Calculated properties

Mn2VPO7 (space group Cm) by PBE0 => largest spin moment on one atom 4.003 μB
anti-CdCl2-type cesium oxide, N substitutional on O (N(O)), with 25% nitrogen by PBEsol (remark: doubtful) => largest spin moment on one atom 0.666 μB